* CrMgPd₆ [Pmmm], vanadium atom occupying a chromium lattice site, 1 in every 4 substituted: MACE-MPA-0 (machine-learned potential) substitutional energy -0.90 eV
* Cu₆Pt [I4/mmm]: MEAM (force field) (remark: doubtful: it relaxed to a cell whose proportions differ from the given one's by over 8%) V/N 12.4 Å³ per atom
* (0 1 0) MgPt₂Si₂ surface [C2/m], 10.3 Å slab: WC work function φ 4.48 eV
* Co₄Fe₄Ni₅ [I4/m]: PBEsol+DMFT largest long-lived d-shell local moment in the paramagnetic state 2.104 μ_B, largest unscreened (instantaneous) d-shell local moment 2.515 μ_B